Crystal; Symmetry; Case; Functional; Remark; Result
hexagonal GaN; -; W_Ga center, net charge +1, S = 1 spin state, roughly trigonal (C_3v); r2SCAN on HSE06 geometries; -; "total spin population on the Ga atoms 0.20 electrons; total spin population on the N atoms 0.39 electrons; total spin population on the W atoms 1.41 electrons"
β-Ga2O3; C2/m; Re on Ga's site, charge +1, spin 3/2, on the Ga site with 6 O at a mean 2.00 Å, about Cs symmetry; DD-PBE0 on HSE06 geometries; -; "total spin population on the Ga atoms 0.07 electrons; total spin population on the O atoms 0.61 electrons; total spin population on the Re atoms 2.32 electrons"
alpha-quartz SiO₂; P3₂21; Kᵢ–Ga_Si pair, charge state +1, total spin 1/2, approximate point group C1; DD-PBE0 on HSE06 geometries; HSE06, which gave the structure, may spread the hole too far; "total spin population on the Ga atoms -0.01 electrons; total spin population on the K atoms 0.00 electrons; total spin population on the O atoms 1.02 electrons; total spin population on the Si atoms -0.01 electrons"
zinc-blende GaP; F4̄3m; Hg_Ga center, spin-1/2 center with charge 0, near-Cs symmetry; PBEsol on HSE06 geometries; "probably depends on the cell's size; sensitive to the k-mesh"; "total spin population on the Ga atoms 0.12 electrons; total spin population on the Hg atoms 0.04 electrons; total spin population on the P atoms 0.84 electrons"